Calculated properties

[r2SCAN] Cu2AuF6 [C2/c], 197Au Mössbauer spectrum: electric quadrupole splitting at the gold nucleus = -1.44 mm/s, electric field gradient Vzz at Au = -13.6 ×10²¹ V/m², asymmetry parameter of the electric field gradient at Au = 0.12
[r2SCAN] VCr2Ga [P42/mmc]: mean atomic volume = 14 Å^3/atom
[r2SCAN] Nb₀.₇Ta₀.₃O₂.₅ in contact with single-layer tungsten disulfide (remark: a learned potential made the glass; this method failed its lab check): density of the dielectric = 4.607 g/cc, ε∞ of the gate dielectric = 4.019
[r²SCAN + spin-orbit coupling] Ba₄SrTe₅ [R3̄m], p-type carriers: maximum power factor divided by relaxation time at 600 K = 16 ×10¹⁰ W/(m K² s), maximum power factor divided by relaxation time at 900 K = 31 ×10¹⁰ W/(m K² s)